IrPdCoNiSi2 (Pmm2)
functional: r2SCAN+rVV10
electronic DOS in a window of about ±0.4 eV centered on the Fermi energy: 0.664 states/eV per atom
ΔH_mix relative to IrPdNi₂Si₂ (P4mm) and IrPdCo₂Si₂ (P4mm): 13.46 meV/atom